DFT results

Task: estimate the r2SCAN result for the (01-12) surface plane of rhombohedral Mo6SnSe8 (R-3) (Se-terminated, with a half layer of Se and Mo beneath).
Answer: work function Φ 5.26 eV

Q: What does r2SCAN give for the (001) surface plane of tetragonal Mo3Si4 (I4/mmm) (Si-terminated, with Mo beneath)?
A: The work function Φ is 4.50 eV.

Task: estimate the r2SCAN result for the (001) surface plane of TiAl3-type Ni3Ta (TaNi-terminated, with 2 Ni beneath).
Answer: work function Φ 4.50 eV

Task: estimate the r2SCAN result for the (100) surface plane of cubic Pb7In8Sr21 (Fm-3m) (terminated by a half layer of Sr, with Sr5Pb5 beneath).
Answer: work function Φ 2.42 eV